DFT results

- the reaction MoF5* + Si* → MoF4* + SiF* on Si-terminated Mo5Si3(110): rev-vdW-DF2 (remark: a much lower path may exist) Mo-F bond length in the transition state (breaking bond) 2.08 angstrom, F–Si distance in the transition state, forming bond 2.16 angstrom, rigid-slab imaginary frequency at the first-order saddle point, given as a positive number 210 cm-1, net Bader charge on the adsorbate in the activated complex -0.75 e, ZPE difference between transition state and initial state -0.04 eV